| crystal | case | functional | remark | result |
|---|---|---|---|---|
| bare θ-TaN(0001), ending in Ta | surface Ta atom (bonded to 3 N, and to Mo of the adsorbate; level with the adsorbate-free surface's top heavy atom) beside reacted MoCl5 (split into Cl2Mo (on Ta) and 3 × Cl (on Ta)), adsorbed at an areal density of 1.12/nm² | RPBE ΔSCF on r2SCAN+rVV10 geometries | its lab check passed, but had no case like this; the surface is metastable, as it has a lower form; other products may be lower | Ta 4f7/2 relative binding energy (substrate line set to zero) -1.13 eV |
| clean NiSi(010) surface (indexed in Pnma with b as the shortest axis) | Ta atom (in F4Ta; bonded to 4 F, and to Si of the surface) of reacted TaF5 (split into F4Ta (on Si) and F (on Si)), adsorbed at an areal density of 0.89/nm² | RPBE ΔSCF on r2SCAN+rVV10 geometries | not checked against measurements; the thin slab distorts; the surface is metastable, as it has a lower form; other products may be lower; less sure for a transition metal in a compound | XPS chemical shift of Ta 4f7/2 vs. Ta bonded to 5 F in TaF5(g) (adsorbate-free surface work function added) -5.64 eV |